## amorphous TiSi with one Ti atom replaced by Ge, averaged over sites
RPBE on r2SCAN geometries results
remark: not checked against measurements; a learned potential made the glass; some hops differ from the host atom's; only 2 sites gave a value; sites were chosen for an easy hop of the host's atom
excess activation energy of vacancy-mediated hopping over Ti's own (hop barrier difference less vacancy binding): -0.08 eV

## hydroxylated monoclinic HfO2(001) (bridging OH density 7.6 nm⁻²), band of the O-H stretch of OH bonded to two Hf (one mode per cell) at the reacting site before the step O-H* + (O)2HfCl2* → (O)3HfCl* + HCl (earlier: HfCl4 binds at O-H and loses Cl as HCl, then the grafted group loses Cl as HCl to another O-H; one surface proton had also moved), 1.1 nm² per periodic cell
rev-vdW-DF2 results
remark: not checked against measurements
IIR per cell (E ⊥ surface): 6.7 km/mol

## α-cristobalite SiO2(101) with 4.9 single silanols per nm², O atom (in C5HCuF6O2; bonded to C and Cu; one of 2 alike) of the adsorbed product of the step O-H* + Cu(hfac)2 → O-Cu(hfac)* + Hhfac, coverage 0.61 per nm²
r2SCAN ΔSCF on r2SCAN+rVV10 geometries results
remark: its lab check passed, but had no case like this; the product may have lower forms
O 1s binding energy (referenced to the vacuum level of the adsorbate-free surface, calibrated to one measured line): 538.75 eV
EB(O 1s) − EB(substrate O 1s): 0.77 eV
initial-state term of ΔEB(O 1s) relative to the substrate line: 1.68 eV
final-state term of ΔEB(O 1s) relative to the substrate peak: -0.91 eV

## antiferrodistortive STO, substitutional Cu impurity at the Ti site (Cu_Ti), spin magnetic moments of 2 and 1 μB in charge states -1 and -2, respectively
DD-r2SCAN + one-dimensional multiphonon theory with HSE06 coupling results
remark: depends on the cell's size; may include a distortion of the host itself; other routes probably dominate; such values missed their lab check badly, and real capture can be far faster
hole trapping cross-section at 300 K, direct multiphonon mechanism, trap charge -2 before capture: 3.8e-16 cm²

## amorphous gallium-zinc oxide (1:5 Ga:Zn), O atom (bonded to 4 Zn; 3.97 Å from the defect) at an O vacancy (charge 0; the missing O was bonded to 4 Zn; nearest metals Zn at 1.3 Å, Zn at 1.7 Å, Zn at 1.8 Å, Zn at 2.9 Å and Zn at 3.5 Å)
r²SCAN results
remark: such values missed their lab check; a learned potential made the glass
¹⁷O QCC (C_Q): -2.36 MHz
asymmetry ηQ of the quadrupole coupling tensor: 0.59

## protonolysis channel of the gas-phase TaBr5 + CH3CH(CH3)OH reaction leading to Ta(CH3CH(CH3)O)Br4 + HBr
ωB97X-D3(BJ) results
S(TS) − S(separated reactants) at 298 K and 1 bar on the singlet spin surface: -177.7 J/(mol K)
change in zero-point energy on going from the free reactants to the singlet transition state: -11.4 kJ/mol

## Si-N bond breaking by H2O (H3PO4-assisted, aqueous, Si3N4 cluster model SiF3-NHSi(NH2)3), explicit solvation by 3 further H2O, 1 mol dm⁻³ etchant, by an associative mechanism
PBE0-D3(BJ)/SMD//B3LYP-D4 results
remark: this method missed its lab check
Gibbs free energy change for forming the third intermediate (adduct) from the isolated reactants at 25 °C: -29.6 kJ/mol
ΔG(isolated reactants → Si–N cleavage TS4) at 25 °C: -28.2 kJ/mol
Gibbs free energy of the product complex relative to the separated reactants at 25 °C: -60.6 kJ/mol

## amorphous indium-zinc oxide (2:1 In:Zn), In atom (bonded to 5 O; 3.14 Å from the defect) at interstitial H (charge +1; as a hydroxyl; nearest metals In at 2.6 Å, In at 2.7 Å, In at 3.0 Å, In at 3.1 Å and In at 3.1 Å)
LAK on r2SCAN geometries results
remark: such values missed their lab check, which had only other elements; a learned potential made the glass; includes a lasting rearrangement of the glass
¹¹⁵In NQCC (C_Q): 379 MHz

## hexagonal lanthana [P-3m1], O interstitial adjacent to a substitutional Hf impurity at the La site (O_i–Hf_La), charge state 0, total spin 1/2, point group approx. Cs
DD-PBE0 on HSE06 geometries results
remark: this charge is never the stable one
integrated spin density summed over all Hf sites: 0.00 electrons
integrated spin density summed over all La sites: -0.01 electrons
integrated spin density summed over all O sites: 1.00 electrons

## Si(100)-(2×1), with one H on each dimer atom, reaction Si-H* + GaEt3 → Si-Et* + GaHEt2 (ligand's swap with surface hydrogen), 1.18 nm² cell
HSE06-D3(BJ)//r2SCAN+rVV10 with a ωB97M-V cluster correction results
remark: not checked against measurements
reaction barrier with respect to the adsorbed initial state: 1.24 eV
ΔE‡ relative to separated reactants: 0.55 eV
reverse barrier height measured from the adsorbed product state: 1.31 eV
overall Ea (max. rise from any state to a later state, incl. desorption): 1.24 eV

## Al7 Ga1 N8 [Cm], substitutional Au impurity at the Ga site (Au_Ga), ordered alloy
HSE results
highest thermodynamically stable charge state: 1 e
lower limit of the stable charge states: -2 e

## diamond-cubic germanium [Fd-3m], P at a substitutional site adjacent to Bi at a substitutional site (P_Ge–Bi_Ge), at the measured lattice, charge +1, spin 1/2, about Cs symmetry, nucleus: Ge with 4 Ge at 2.44 to 2.45 Å, 8.35 Å from the atom with the most spin, mean of 2 alike
DD-PBE0 on HSE06 geometries results
remark: this charge is never the stable one
spin-up minus spin-down electron count in the atom's Voronoi cell: 0.018 electrons